[r2SCAN+U] VB2O4 (space group C2/c): average phonon frequency of the V atoms = 272 cm⁻¹, average phonon frequency of the B atoms = 839 cm⁻¹, average phonon frequency of the O atoms = 597 cm⁻¹